1. Hf2Ni3CuAl2 in P3m1, no. 156: r2SCAN meta-GGA (remark: metallic, and in good metals electrons carry most of the heat) K/μ 1.87, longitudinal elastic wave velocity (vl) 5.45 km/s, transverse wave speed cT 3.04 km/s, average speed of sound 3.39 km/s, Debye temperature (ΘD) 415 K, lower limit of lattice thermal conductivity 1.1 W m⁻¹ K⁻¹
2. Cu2AgZn6 in C2/m, no. 12: r2SCAN meta-GGA (remark: metallic, and in good metals electrons carry most of the heat) K/μ 2.94, longitudinal elastic wave velocity (vl) 4.38 km/s, transverse wave speed cT 2.12 km/s, average speed of sound 2.38 km/s, Debye temperature (ΘD) 297 K, lower limit of lattice thermal conductivity 0.84 W m⁻¹ K⁻¹
3. BaAg2Hg2O4 in P4/nbm, no. 125: r2SCAN meta-GGA K/μ 2.85, longitudinal elastic wave velocity (vl) 3.21 km/s, transverse wave speed cT 1.57 km/s, average speed of sound 1.76 km/s, Debye temperature (ΘD) 199 K, lower limit of lattice thermal conductivity 0.51 W m⁻¹ K⁻¹
4. Er3Au3Sb4 in I-43d: r2SCAN meta-GGA K/μ 2.07, longitudinal elastic wave velocity (vl) 3.66 km/s, transverse wave speed cT 1.99 km/s, average speed of sound 2.22 km/s, Debye temperature (ΘD) 229 K, lower limit of lattice thermal conductivity 0.51 W m⁻¹ K⁻¹
5. La2Cu2SnGe in P-6m2, no. 187: r2SCAN meta-GGA (remark: metallic, and in good metals electrons carry most of the heat) K/μ 1.78, longitudinal elastic wave velocity (vl) 4.38 km/s, transverse wave speed cT 2.48 km/s, average speed of sound 2.76 km/s, Debye temperature (ΘD) 286 K, lower limit of lattice thermal conductivity 0.63 W m⁻¹ K⁻¹
6. C13H16O in Cc, no. 9: r2SCAN+rVV10 K/μ 1.90, longitudinal elastic wave velocity (vl) 4.11 km/s, transverse wave speed cT 2.29 km/s, average speed of sound 2.55 km/s, Debye temperature (ΘD) 377 K, lower limit of lattice thermal conductivity 1.2 W m⁻¹ K⁻¹
7. MnSO3 (manganese sulfite) in P21/c, no. 14: r2SCAN+U K/μ 1.92, longitudinal elastic wave velocity (vl) 4.50 km/s, transverse wave speed cT 2.50 km/s, average speed of sound 2.78 km/s, Debye temperature (ΘD) 347 K, lower limit of lattice thermal conductivity 0.93 W m⁻¹ K⁻¹
8. TaNi2Pt6 in C2/m, no. 12: r2SCAN meta-GGA (remark: metallic, and in good metals electrons carry most of the heat) K/μ 2.80, longitudinal elastic wave velocity (vl) 4.50 km/s, transverse wave speed cT 2.21 km/s, average speed of sound 2.49 km/s, Debye temperature (ΘD) 304 K, lower limit of lattice thermal conductivity 0.84 W m⁻¹ K⁻¹
9. V5WSi2 in P-4m2, no. 115: r2SCAN meta-GGA (remark: metallic, and in good metals electrons carry most of the heat) K/μ 2.05, longitudinal elastic wave velocity (vl) 6.85 km/s, transverse wave speed cT 3.73 km/s, average speed of sound 4.16 km/s, Debye temperature (ΘD) 524 K, lower limit of lattice thermal conductivity 1.4 W m⁻¹ K⁻¹
10. pyrochlore manganese pyroantimonate: r2SCAN+U K/μ 1.79, longitudinal elastic wave velocity (vl) 7.18 km/s, transverse wave speed cT 4.07 km/s, average speed of sound 4.52 km/s, Debye temperature (ΘD) 589 K, lower limit of lattice thermal conductivity 1.6 W m⁻¹ K⁻¹
11. Eu2Ru2O7 in Fd-3m: r2SCAN meta-GGA K/μ 2.12, longitudinal elastic wave velocity (vl) 6.25 km/s, transverse wave speed cT 3.37 km/s, average speed of sound 3.76 km/s, Debye temperature (ΘD) 483 K, lower limit of lattice thermal conductivity 1.3 W m⁻¹ K⁻¹
12. CrTi3Te6 in R-3, no. 148: r2SCAN meta-GGA (remark: metallic, and in good metals electrons carry most of the heat) K/μ 1.54, longitudinal elastic wave velocity (vl) 3.67 km/s, transverse wave speed cT 2.17 km/s, average speed of sound 2.40 km/s, Debye temperature (ΘD) 240 K, lower limit of lattice thermal conductivity 0.50 W m⁻¹ K⁻¹
13. SnSiS3 in P21/c, no. 14: r2SCAN+rVV10 K/μ 1.42, longitudinal elastic wave velocity (vl) 3.44 km/s, transverse wave speed cT 2.07 km/s, average speed of sound 2.29 km/s, Debye temperature (ΘD) 236 K, lower limit of lattice thermal conductivity 0.51 W m⁻¹ K⁻¹
14. Mg2Ag in I4/mmm, no. 139: r2SCAN meta-GGA (remark: metallic, and in good metals electrons carry most of the heat) K/μ 1.83, longitudinal elastic wave velocity (vl) 4.62 km/s, transverse wave speed cT 2.60 km/s, average speed of sound 2.89 km/s, Debye temperature (ΘD) 321 K, lower limit of lattice thermal conductivity 0.76 W m⁻¹ K⁻¹
15. BaIrGa2 in P63/mmc, no. 194: r2SCAN meta-GGA (remark: metallic, and in good metals electrons carry most of the heat) K/μ 2.42, longitudinal elastic wave velocity (vl) 3.75 km/s, transverse wave speed cT 1.94 km/s, average speed of sound 2.17 km/s, Debye temperature (ΘD) 225 K, lower limit of lattice thermal conductivity 0.52 W m⁻¹ K⁻¹
16. Sr2MnRuO6 in I4/m, no. 87: r2SCAN+U K/μ 2.02, longitudinal elastic wave velocity (vl) 6.64 km/s, transverse wave speed cT 3.63 km/s, average speed of sound 4.04 km/s, Debye temperature (ΘD) 526 K, lower limit of lattice thermal conductivity 1.5 W m⁻¹ K⁻¹
17. grattarolaite (Fe3O3(PO4)) in R3m, no. 160: r2SCAN+U K/μ 2.89, longitudinal elastic wave velocity (vl) 7.51 km/s, transverse wave speed cT 3.65 km/s, average speed of sound 4.10 km/s, Debye temperature (ΘD) 539 K, lower limit of lattice thermal conductivity 1.6 W m⁻¹ K⁻¹
18. Cd4ZnTe5 in R3m, no. 160: r2SCAN+rVV10 K/μ 2.94, longitudinal elastic wave velocity (vl) 3.32 km/s, transverse wave speed cT 1.61 km/s, average speed of sound 1.81 km/s, Debye temperature (ΘD) 167 K, lower limit of lattice thermal conductivity 0.35 W m⁻¹ K⁻¹
19. MgNiCo5O12 in P1, no. 1: r2SCAN+U+rVV10 K/μ 1.74, longitudinal elastic wave velocity (vl) 5.87 km/s, transverse wave speed cT 3.35 km/s, average speed of sound 3.72 km/s, Debye temperature (ΘD) 519 K, lower limit of lattice thermal conductivity 1.5 W m⁻¹ K⁻¹
20. CsTbP4O12 in P21, no. 4: r2SCAN meta-GGA K/μ 1.86, longitudinal elastic wave velocity (vl) 5.19 km/s, transverse wave speed cT 2.90 km/s, average speed of sound 3.23 km/s, Debye temperature (ΘD) 388 K, lower limit of lattice thermal conductivity 1.0 W m⁻¹ K⁻¹
21. caoxite (CaC2O4·3H2O): r2SCAN+rVV10 K/μ 2.25, longitudinal elastic wave velocity (vl) 4.98 km/s, transverse wave speed cT 2.63 km/s, average speed of sound 2.94 km/s, Debye temperature (ΘD) 411 K, lower limit of lattice thermal conductivity 1.3 W m⁻¹ K⁻¹
22. La3AgGeS7 in P63, no. 173: r2SCAN meta-GGA K/μ 1.95, longitudinal elastic wave velocity (vl) 4.74 km/s, transverse wave speed cT 2.62 km/s, average speed of sound 2.92 km/s, Debye temperature (ΘD) 304 K, lower limit of lattice thermal conductivity 0.68 W m⁻¹ K⁻¹
23. CoIr2 in C2/m, no. 12: r2SCAN meta-GGA (remark: metallic, and in good metals electrons carry most of the heat) K/μ 2.09, longitudinal elastic wave velocity (vl) 5.20 km/s, transverse wave speed cT 2.81 km/s, average speed of sound 3.14 km/s, Debye temperature (ΘD) 395 K, lower limit of lattice thermal conductivity 1.1 W m⁻¹ K⁻¹
24. Ba3InP3 in Cmce, no. 64: r2SCAN+rVV10 K/μ 2.44, longitudinal elastic wave velocity (vl) 3.86 km/s, transverse wave speed cT 1.99 km/s, average speed of sound 2.22 km/s, Debye temperature (ΘD) 208 K, lower limit of lattice thermal conductivity 0.43 W m⁻¹ K⁻¹
25. NaSb in P21/c: r2SCAN+rVV10 K/μ 2.15, longitudinal elastic wave velocity (vl) 3.06 km/s, transverse wave speed cT 1.64 km/s, average speed of sound 1.83 km/s, Debye temperature (ΘD) 177 K, lower limit of lattice thermal conductivity 0.37 W m⁻¹ K⁻¹
26. Sr3LaPt8 in R3m, no. 160: r2SCAN meta-GGA (remark: metallic, and in good metals electrons carry most of the heat) K/μ 2.51, longitudinal elastic wave velocity (vl) 3.90 km/s, transverse wave speed cT 1.99 km/s, average speed of sound 2.23 km/s, Debye temperature (ΘD) 245 K, lower limit of lattice thermal conductivity 0.60 W m⁻¹ K⁻¹
27. YMg5Ni in Cmcm, no. 63: r2SCAN meta-GGA (remark: metallic, and in good metals electrons carry most of the heat) K/μ 2.47, longitudinal elastic wave velocity (vl) 5.09 km/s, transverse wave speed cT 2.61 km/s, average speed of sound 2.92 km/s, Debye temperature (ΘD) 314 K, lower limit of lattice thermal conductivity 0.75 W m⁻¹ K⁻¹
28. BaInBi in P3m1, no. 156: r2SCAN+rVV10 K/μ 2.05, longitudinal elastic wave velocity (vl) 2.78 km/s, transverse wave speed cT 1.51 km/s, average speed of sound 1.69 km/s, Debye temperature (ΘD) 150 K, lower limit of lattice thermal conductivity 0.29 W m⁻¹ K⁻¹
29. CaY3Cu4 in R-3m, no. 166: r2SCAN meta-GGA (remark: metallic, and in good metals electrons carry most of the heat) K/μ 2.02, longitudinal elastic wave velocity (vl) 4.43 km/s, transverse wave speed cT 2.42 km/s, average speed of sound 2.70 km/s, Debye temperature (ΘD) 291 K, lower limit of lattice thermal conductivity 0.68 W m⁻¹ K⁻¹
30. C10H5Ag2N3O4 in Cc: r2SCAN+rVV10 K/μ 2.28, longitudinal elastic wave velocity (vl) 3.84 km/s, transverse wave speed cT 2.02 km/s, average speed of sound 2.26 km/s, Debye temperature (ΘD) 306 K, lower limit of lattice thermal conductivity 0.91 W m⁻¹ K⁻¹
31. Ba4InTaO8 in Cmmm: r2SCAN meta-GGA K/μ 2.09, longitudinal elastic wave velocity (vl) 5.10 km/s, transverse wave speed cT 2.76 km/s, average speed of sound 3.08 km/s, Debye temperature (ΘD) 360 K, lower limit of lattice thermal conductivity 0.91 W m⁻¹ K⁻¹
32. Fe2CuGa in I4/mmm, no. 139: r2SCAN meta-GGA (remark: metallic, and in good metals electrons carry most of the heat) K/μ 2.99, longitudinal elastic wave velocity (vl) 5.20 km/s, transverse wave speed cT 2.50 km/s, average speed of sound 2.81 km/s, Debye temperature (ΘD) 364 K, lower limit of lattice thermal conductivity 1.1 W m⁻¹ K⁻¹